Calculated properties

| formula | symmetry | case | theory | remark | result |
|---|---|---|---|---|---|
| (101)-oriented alpha-cristobalite SiO$_{2}$ with a silanol number of 4.9 OH/nm2 (all single silanols) | - | reaction O-SiH2(NHtBu)* + HCOOH → O-SiH2(O2CH)* + tBuNH2 (co-reactant's ligand exchange; following O-H* + SiH2(NHtBu)2 → O-SiH2(NHtBu)* + tBuNH2; the grafted Si is bonded to one O of the surface), 1.63 nm² supercell | r2SCAN+rVV10 | - | slab HOMO energy vs. vacuum before reaction -6.45 eV; energy of the slab's lowest unoccupied state relative to the vacuum level before reaction -1.18 eV; E$_{HOMO}$ − E$_{vac}$ of the slab after the reaction step with any gaseous product removed -7.58 eV; lowest unoccupied eigenvalue of the final-state slab (E$_{vac}$ = 0, any gas-phase product removed) -1.70 eV |
| hydroxylated α-Al$_{2}$O$_{3}$(0001) slab carrying 15.3 bridging OH groups per square nanometer of surface | - | C atom (bonded to 3 H and C; one of 6 alike) of intact adsorbed In(acac)3, 0.73 nm⁻² coverage | PBEsol ΔSCF on r2SCAN+rVV10 geometries | not checked against measurements | core-level C 1s binding-energy shift (relative to C bonded to 3 H and C in gaseous In(acac)3) -0.92 eV |
| otherwise clean GaAs(110) | - | reaction PH3(g) + Cl* → PH2* + HCl(g) (exchange with a surface group; the molecule's H atom bonds to the surface group's Cl atom, and the rest of the molecule stays on the surface) at a surface Ga atom, a neighbouring As bears H, 1.35 nm² cell | r2SCAN+rVV10 | - | ZPE(TS) − ZPE(adsorbed state) -0.08 eV; ZPE(TS) − ZPE(separated reactants) 0.00 eV; zero-point vibrational energy (ZPVE) correction to the adsorption energy of the reactant before it reacts 0.08 eV; ΔZPE of reaction (separated reactants → separated products) -0.03 eV |
| transformation of CH$_{3}$C(O)OOH plus Si(OH)(GeH$_{3}$)$_{2}$(SiH$_{3}$) into CH$_{3}$COOH plus Si(OH)(GeH$_{3}$)(SiH$_{3}$)(OGeH$_{3}$) under aqueous conditions | - | un-ionized molecules at 1 M in pure water, without explicit solvation | r2SCAN-D4/SMD//B3LYP-D4 | checked against only a few measurements | reaction free energy at 25 °C -427.6 kJ/mol |
| the reaction SiH2Cl2* → SiH2Cl* + Cl* on Si-terminated tetragonal WSi2(112) precovered with 12.9 O per nm² | - | 1.24 nm² cell | r2SCAN+rVV10//rev-vdW-DF2 | the same calculation in rev-vdW-DF2 missed its lab check on clean surfaces' barriers; the barrier may be too high, as the path starts above the reactants' lowest state; the surface itself rearranges; the layer rearranges into a higher form than its reference, and a lower one may exist; may include a further rebuilding of the surface | apparent activation barrier, referenced to the gas-phase reactant 1.87 eV |
| monoclinic Ga$_{2}$O$_{3}$ | - | (Ti$_\text{Ga}$–F$_\text{O}$) defect complex, charge +1, spin 1/2, on the O site with 3 Ga at a mean 1.91 Å and the Ga site with 6 O at a mean 2.00 Å, about C1 symmetry, nucleus: Ga with 5 O at 1.91 to 2.00 Å, 3.25 Å from the atom with the most spin | r2SCAN on HSE06 geometries | - | ⁶⁹Ga quadrupole coupling constant 28.5 MHz; net unpaired spin inside the atomic Voronoi polyhedron 0.004 electrons |
| interstitial O in amorphous In-Ga oxide (In:Ga = 1:5) | - | charge 0, as a peroxide ion, with O bonded to Ga at 1.87 Å, Ga at 2.12 Å, and O bonded to Ga at 1.89 Å | r2SCAN | a learned potential made the glass | O–O bond length 1.459 Å; highest harmonic wavenumber of the defect with the host atoms frozen 934 cm^-1; average Bader effective charge of the O in question -0.71 e |
| ferroelectric TaLiO$_{3}$ | R3c | Cu$_\text{i}$ center | HSE06 | the guest may have taken a host atom's site; this charge state isn't settled | Cu–O nearest-neighbour bond length for charge +5 1.97 Å; Cu–O nearest-neighbour bond length for charge +3 1.99 Å; Cu–O nearest-neighbour bond length for charge +2 1.98 Å; Cu–O nearest-neighbour bond length for charge +1 2.00 Å |
| SiCl$_{4}$* on Co/Si-terminated CoSi(100) with 1.9 EtCp/nm² | - | surface cell area 1.56 nm² | RPBE//rev-vdW-DF2 | the same calculation in rev-vdW-DF2 missed its lab check on clean surfaces | energy of adsorption (negative = exothermic) 0.55 eV |
| reaction Ru(C6H6)(chd)* → Ru(cyclo[CH2CHCHCHCHCH])(C6H6)* + H* on Ru(10-15) precovered with 5.9 NH per nm² | - | 1.69 nm² cell, chd: 1,3-cyclohexadiene | harmonic transition-state theory on optB88-vdW//rev-vdW-DF2 | the same calculation in rev-vdW-DF2 missed its lab check on clean surfaces' barriers; the barrier may be far too high, as the path may not begin at the reactant's lowest pose; the layer rearranges into a higher form than its reference, and a lower one may exist; the search may have missed a lower arrangement of the layer; DFT didn't follow the whole path; may be too fast, as any rise to the separated fragments isn't counted | decadic logarithm of the reactive sticking coefficient at 300 °C in the absence of blocking by the layer 0.0 |
| the reaction SiH3Cl* → SiH2Cl* + H* on Si-terminated PtSi(011) (axes b < a < c) precovered with 4.4 PF3 per nm² | - | 1.58 nm² cell | rev-vdW-DF2 | this method missed its lab check on clean surfaces' barriers; the layer rearranges into a lower form than its reference; the layer has a lower arrangement that the search missed; counts from the reactant's rearranged layer; the search may have missed a lower arrangement of the layer | E$_{a}$ from the adsorbed reactant 0.12 eV |
| the aqueous cleavage of the Si-O bond of SiF3-OSiH3 (a cluster model of SiO2) by HF | - | 6 further explicit waters, etchant at 1 mol/L, associative path | ωB97M-V/C-PCM//B3LYP-D4 | this method missed its lab check | reactant-complex free energy at 25 °C, referenced to the free reactants 33.7 kJ/mol; free energy of intermediate 1 (adduct) at 25 °C with respect to the separated reactants 3.4 kJ/mol; G(TS2) − ΣG(isolated reactants) for the Si–O bond-forming step at 25 °C 31.7 kJ/mol; free energy of intermediate 2 (an adduct) with respect to the isolated reactants at 25 °C 16.0 kJ/mol; Int3 adduct free energy vs. free reactants (25 °C) 0.6 kJ/mol; free energy of the fourth transition state (Si–O bond breaking with hydrogen transfer) with respect to the isolated reactants at 25 °C 26.9 kJ/mol |
| decomposition of *CHC to *CH and *C on N-modified Ir(111) (N adatom coverage 5.8 nm⁻²) | - | surface cell area 1.03 nm² | RPBE//rev-vdW-DF2 | - | activation barrier for the back reaction starting from separately adsorbed products 1.23 eV |
| bare Co(0001) surface | - | O atom (bonded to H and C, and to Co of the surface) of intact adsorbed BuOH, 1.19 nm⁻² coverage | r2SCAN ΔSCF on r2SCAN+rVV10 geometries | not checked against measurements | core-level O 1s binding-energy shift (relative to O bonded to H and C in gaseous BuOH, after adding the adsorbate-free surface's work function) -0.60 eV; initial-state part of the O 1s shift (relative to O bonded to H and C in gaseous BuOH, after adding the adsorbate-free surface's work function) 2.38 eV; final-state (screening) part of the O 1s shift (relative to O bonded to H and C in gaseous BuOH, after adding the adsorbate-free surface's work function) -2.98 eV |
| fluorinated (001) surface of monoclinic HfO$_{2}$ with a bridging F coverage of 7.6 nm⁻² | - | surface O atom (bonded to 2 Hf, and to Si of the adsorbate; 0.1 Å below the adsorbate-free surface's top heavy atom) beside reacted Si(OEt)4 (split into C6H15O3Si (on Hf and O) and C2H5O (on Hf)), 0.95 nm⁻² coverage | PBEsol ΔSCF on r2SCAN+rVV10 geometries | its lab check passed, but had no case like this; one of several forms of this termination; the surface is metastable, as it has a lower form; other products may be lower | O 1s core ionization energy (relative to the vacuum level of the surface with no adsorbate, calibrated using one experimental peak) 537.48 eV; O 1s chemical shift referenced to the substrate's own O 1s line 0.96 eV |
| the reaction Si3H8* → SiH3SiH2SiH2* + H* on Si-terminated C54-TiSi2(111) precovered with 5.9 I per nm² | - | 1.36 nm² cell | harmonic transition-state theory on r2SCAN+rVV10//rev-vdW-DF2 | the same calculation in rev-vdW-DF2 missed its lab check on clean surfaces' barriers; the layer has a lower arrangement that the search missed; the layer rearranges into a higher form than its reference, and a lower one may exist; any barrier to entering the layer is left out | decadic logarithm of the reactive sticking coefficient at 300 °C in the absence of blocking by the layer -7.1 |
| gaseous SbCl2(NHtBu) | - | name: (tert-butylamido)dichloroantimony | CCSD(T)//ωB97X-D3(BJ) | not checked against measurements | vertical ionization potential 9.15 eV; adiabatic electron affinity (AEA) 1.44 eV; E(neutral) − E(anion) at the anion's equilibrium geometry 2.77 eV |
| hydroxylated monoclinic ZrO2(-111), with 4.5 bridging OH per nm² | - | surface Zr atom (bonded to 6 O, and to N of the adsorbate; 1.6 Å below the adsorbate-free surface's top heavy atom) beside intact adsorbed SiH2(NHtBu)2, coverage 0.75 per nm² | PBEsol ΔSCF on r2SCAN+rVV10 geometries | its lab check passed, but had no case like this; a bond of the surface opens; less sure for a transition metal in a compound | Zr 3d5/2 chemical shift referenced to the substrate's own Zr 3d5/2 line -0.17 eV |
| ZrCp(NMe2)3 adsorbed on Si(100)-(2×1), with one F on each dimer atom | - | coverage 0.85 per nm², intact | HSE06-D3//r2SCAN+rVV10 | not checked against measurements; at best metastable, as a reacted form is lower in r2SCAN+rVV10 | adsorption energy, defined as E(adsorbate/surface) − E(surface) − E(free adsorbate) -1.45 eV |
| amorphous In-Zn oxide (In:Zn = 1:5) | - | Zn atom (bonded to 4 O; 2.35 Å from the defect) (the lower in shift of 2 such) at interstitial H (charge -1; as a hydroxyl; nearest metals Zn at 2.3 Å, Zn at 2.3 Å, Zn at 2.6 Å, In at 2.6 Å and In at 2.6 Å) | r2SCAN | not checked against measurements; a learned potential made the glass; metals trap two of the electrons, and in HSE06 such forms are almost never as stable as charge +1; without the cell's charged background, about 0.2 eV higher per unit of positive charge; with the core hole its sign may differ | Zn 1s binding energy shift in the initial-state approximation, relative to the Zn mean in the pristine film 0.08 eV; initial-state Zn 1s core-level binding energy shift relative to the same atom in the defect-free structure 0.09 eV |
| reaction SiH3CH3* → CH3* + SiH3* on Ni-terminated δ-Ni2Si(100) (axes b < a < c) precovered with 5.7 CO per nm² | - | surface cell area 1.05 nm² | RPBE//rev-vdW-DF2 | not checked against measurements; the layer rearranges into a higher form than its reference, and a lower one may exist | Δ$_{r}$E for separately adsorbed species 0.63 eV |
| AlH(CH$_{3}$)$_{2}$* dissociation into Al(CH$_{3}$)$_{2}$* and H* on Al-terminated Al$_{3}$Ta(110) with 8.6 preadsorbed Cl atoms per nm² | - | surface cell area 1.4 nm² | harmonic transition-state theory on optB88-vdW//rev-vdW-DF2 | the same calculation in rev-vdW-DF2 missed its lab check on clean surfaces' barriers; the layer has a lower arrangement that the search missed; the surface itself rearranges; counts from the reactant's rearranged layer; may include a further rebuilding of the surface; the barrier may be too low, as DFT didn't follow the whole path | decadic logarithm of the reactive sticking coefficient at 300 °C in the absence of blocking by the layer 0.0 |
| gaseous MnCp(CO)2(CNMe) | - | name: dicarbonyl(cyclopentadienyl)(methyl isocyanide)manganese | binary-encounter-Bethe (BEB) theory on Hartree-Fock orbitals with an ωB97M-V threshold | not checked against measurements; its ionization threshold is unsure | electron-impact TICS at 8 eV 0.170 Å²; electron-impact TICS at 10 eV 0.815 Å²; electron-impact TICS at 12 eV 1.75 Å²; electron-impact TICS at 15 eV 3.33 Å²; electron-impact TICS at 20 eV 7.59 Å²; electron-impact TICS at 30 eV 15.3 Å² |
| Al$_{3}$Cu$_{2}$ | P$\bar{3}$m1 | free-standing 0.86 nm diameter [0001] nanowire, 20-atom Al$_{12}$Cu$_{8}$ repeat unit | r2SCAN | - | proportion of bulk bonds up to 3 Å long missing from the unrelaxed as-cut structure 29 %; share of atoms with fewer nearest neighbours than in the bulk (ideal cut) 75 % |